r²SCAN+rVV10 predicts that a 2-atom gold cluster supported on monolayer PtSe2 in the 1T phase (most stable three-dimensional or standing geometry) has a shortest intracluster Au–Au distance of 2.48 Å, a nearest-neighbor distance to a surface Se atom of 2.39 Å, a total Bader charge of the cluster of -0.19 e, a cluster-projected net spin moment, Hirshfeld scheme of 0.0 μB and an adhesion energy relative to the free cluster frozen in its supported geometry (positive = bound) of 1.56 eV. r²SCAN+rVV10 gives Au_5/TiO2(110) (rutile, clean surface) (lowest-energy 2D structure, lying flat) (remark: depends on the slab's thickness) a shortest intracluster Au–Au distance of 2.58 Å, a nearest-neighbor distance to a surface O atom of 2.26 Å, a total Bader charge of the cluster of 0.61 e, a cluster-projected net spin moment, Hirshfeld scheme of 0.0 μB and an adhesion energy relative to the free cluster frozen in its supported geometry (positive = bound) of 4.06 eV.